Calculated properties

Q: What does rMS-RPBEl give for Ta2WRh (Fm-3m)?
A: The electronic DOS in a window of about ±0.2 eV centered on the Fermi energy is 0.892 states/eV per atom and the ⟨vF⟩ is 3.731 10⁵ m/s.

Q: What does GGA-PBEsol give for Sr2CdSn3 (Cm)?
A: The average volume per atom is 29.1 Å³ per atom.

Q: What does SevenNet-l3i5 (machine-learned potential) give for BaPdGe3 (I4mm) (-3% uniaxial strain along [110], other dimensions held)?
A: The lowest optical-branch frequency at the BZ center (negative for an imaginary mode) is 61.06 cm^-1.

Q: What does revM06 give for CuF3 (C2/m) (-2.4% biaxial strain in the (001) plane)?
A: The calculated band gap Eg is 5.86 eV.

Task: estimate the PET-OMat-S (machine-learned potential) result for InGa₃PSb₃ (#156) (+2% uniaxial strain along [0001], other dimensions held).
Answer: lowest optical-branch frequency at the BZ center (negative for an imaginary mode) 31.14 cm^-1

Task: estimate the r²SCAN result for K2AgI2Br (Immm) (remark: without LO-TO splitting).
Answer: highest-frequency Γ mode without LO–TO splitting 135 cm^-1

Task: estimate the HSE03 result for Rh2Ni2Mg3In (Fmmm).
Answer: calculated band gap Eg 0.00 eV

Task: estimate the MACE-MPA-0 (machine-learned potential) result for La₃YSe₆ (#156).
Answer: single-crystal elastic constant C44 30.38 GPa, VRH Poisson's ratio 0.371, longitudinal sound velocity vl (polycrystalline) 3.612 km s⁻¹, polycrystalline transverse sound velocity 1.635 km s⁻¹ and Debye temperature ΘD from the average sound velocity 177.2 K

Q: What does PET-OMat-S (machine-learned potential) give for ScNaTe₂ (#164)?
A: The single-crystal elastic constant C44 is 15.69 GPa, the VRH Poisson's ratio is 0.259, the longitudinal sound velocity vl (polycrystalline) is 3.542 km s⁻¹, the polycrystalline transverse sound velocity is 2.020 km s⁻¹ and the Debye temperature ΘD from the average sound velocity is 216.2 K.

Task: estimate the GGA-PBEsol result for Rb₂MoF₄Br₂ (#139).
Answer: total magnetic moment per atom 0.22 Bohr magnetons per atom

Task: estimate the HISS result for CaAg3Ga2 (Cmmm) (-2% biaxial strain in the (001) plane).
Answer: calculated band gap Eg 0.00 eV

Q: What does BLYP give for Ir2ZnAl (P4/mmm)?
A: The calculated band gap Eg is 0.00 eV.